Simulation summary

* gaseous ZnHBr⁻, doublet, anion of: bromohydridozinc: ωB97X-D3(BJ) zinc–hydrogen distance 1.636 Å, zinc–bromine distance 2.470 Å, θ_Br-Zn-H 117 degrees